Simulation summary

* Zn3(BO3)2 (No. 167): G0W0@r²SCAN (with r²SCAN's spin-orbit coupling added) calculated least direct gap by G0W0 with spin-orbit coupling 4.88 eV, calculated excess of the least direct gap over the band gap by G0W0 with spin-orbit coupling 0.00 eV
* columbite IrO2: r²SCAN+rVV10 magnetic moment 0.0 μB/atom
* Cu2MoO3 (No. 11): DFT (r2SCAN) density 5.88 g/cm³, energy above competing phases 57 meV/atom, cohesive energy 4.99 eV/atom, states at Fermi level 0.12 per eV per atom
* Ga2SiS5 (No. 3): r²SCAN+rVV10 density 3.22 g/cm³, energy above competing phases 13 meV/atom, cohesive energy 4.06 eV/atom
* Sr3ZrO5 (P-1): DFT (r2SCAN) formation energy -3.3 eV/atom
* Fe4Al2GeSi (No. 123), double counting: fixed, bands: r2scan, kelvin: 600: r²SCAN+DMFT at 600 K with a fixed double counting magnetic ions' share of the states at the poorer edge of the gap by DMFT, taken as 0 if there is no gap or a wide band sets it 0.00 %
* MnRuCuAl2 (No. 107): DFT (r2SCAN) largest atomic moment 3.81 μB, magnetisation 0.00 T, size of the spin polarisation at Fermi level 0.00 %, lead of parallel spins over the best other order -53 meV per magnetic atom
* BiNi2TiO6 (No. 148): r²SCAN+U+rVV10 density 7.02 g/cm³, energy above competing phases 51 meV/atom